Calculated properties

crystal & space group & functional & formation energy [eV per atom] \\
\hline
Na2AgAlP2 & No. 72 & vdW-DF3-opt2 & -0.5 \\